Calculated properties

Formula & Space group & Theory & Result \\
\hline
MnSc7Br12 & R-3 & r2SCAN+rVV10 & calculated electronic band gap 0.00 eV \\
C18H12F4 & P-1 & r2SCAN+rVV10 & formation energy -0.22 eV atom⁻¹ \\
K8SnSb4 & Fd-3m & r2SCAN+rVV10 & pressure derivative of the band gap 31.2 meV/GPa; calculated derivative of the band gap with respect to ln V -0.48 eV; calculated volume deformation potential of the minimum direct band gap -0.38 eV; hydrostatic bulk modulus 15.5 GPa \\
Sc2Cu2Bi & P4/mbm & r²SCAN & calculated Eg^SOC 0.00 eV \\
Zr2RhAl3 & R-3m & r²SCAN & second-order elastic constant C11 256 GPa; second-order elastic constant C12 74.7 GPa; second-order elastic constant C13 89.3 GPa; second-order elastic constant C33 276 GPa; second-order elastic constant C44 91.1 GPa; second-order elastic constant C14 1.5 GPa \\
RbIn2CrF6 & Pnnm & r2SCAN+U & electron band mass 1.30 m_0 \\
YPd4Si & Cmmm & r²SCAN & resistivity–mean free path product along the worst axis 20.9 ×10⁻¹⁶ Ω m² \\
Sr2Ag3AlGe4 & P-4m2 & r²SCAN & real relative permittivity (n² − k²) at 633 nm 5.0; Im(ε) at 633 nm 14 \\